Simulation summary

DD-PBE0 on HSE06 geometries run on bixbyite In2O3 (space group Ia-3), vanadium (V, which isn't a vacancy) on In's site, charge 0, spin 1, on the In site with 6 O at a mean 2.19 Å, about C2 symmetry, nucleus: In with 6 O at 2.16 to 2.21 Å, 3.34 Å from the atom with the most spin, mean of 2 alike finished: quadrupolar coupling constant C_Q of ¹¹⁵In = 166 MHz, ∫(ρ↑ − ρ↓) dV over the atom's Voronoi cell = 0.004 electrons